(010)-oriented Hg₂SeTe surface (space group Pmn2₁, no. 31), 9.0 Å slab / PBEsol+D3 / ionization energy: 5.00 eV
Ba₂AgGa₃ (space group Fmmm, no. 69), Hf at the Ba position (next to 2 Ag and 10 Ga), 1 of 8 replaced / r2SCAN meta-GGA / density of states within about 0.4 eV of the Fermi energy: 0.464 states/eV per atom
(010)-oriented BaCaCdAs₂ surface (space group Cmc2₁, no. 36), 8.8 Å slab / DFT (PBEsol) / ionization energy: 2.52 eV
Cs₂BaSn₂S₄ (space group C2/m, no. 12) / PET-OMAD-S (machine-learned potential) / lowest optical-branch frequency at the BZ center (negative for an imaginary mode): 21.48 cm^-1